First-principles data

According to PBEsol ΔSCF on r2SCAN+rVV10 geometries, a surface O atom (bonded to Si, and to In of the adsorbate; 0.3 Å below the adsorbate-free surface's top heavy atom) beside reacted InMe2(OiPr) (turned into C5H14InO (with H from the slab, on O)) on OH-terminated α-cristobalite SiO₂(101) bearing 4.9 single Si–OH groups per square nanometer (at a coverage of 0.61/nm²) (remark: its lab check passed, but had no case like this; other products may be lower) has an O 1s BE (vs. E_vac of the adsorbate-free surface, one-point calibration to experiment) of 535.87 eV and a ΔEB(O 1s) relative to the substrate line of -2.07 eV.